crystal	case	theory	E_strain [meV per atom]	average of the two in-plane principal stresses (tension taken as positive) [GPa]
CdTe (cadmium telluride)	+0.75% (001) biaxial strain	r2SCAN+D3(BJ)	0.463	0.293